Calculated properties

We ran r2SCAN meta-GGA on SrAgAu (Pnma) and found that its width of the photon-energy range with hyperbolic dispersion is 0.00 eV and its absorptive part ε$_2$ of the interband dielectric function averaged from 800 to 2500 nm is 25. When SnPd$_2$SrP (P4/nmm) is calculated with r2SCAN meta-GGA, the width of the photon-energy range with hyperbolic dispersion is 0.00 eV and the absorptive part ε$_2$ of the interband dielectric function averaged from 800 to 2500 nm is 24.